Computed values

Crystal  Case  Theory  Remark  Infrared intensity (per cell, field normal to the surface) [km/mol]
amorphous HfO2 slab bearing 6.7 OH per square nanometer of surface  band of the O-H stretch of hydrogen-bonded OH bonded to two Hf (one mode per cell) at the reacting site before the step O-H* + SiMe3(NMe2) → O-SiMe3* + HNMe2, simulation cell of 1.2 nm²  DFT-PBEsol  not checked against measurements; one small patch, and a learned potential made the glass  6.5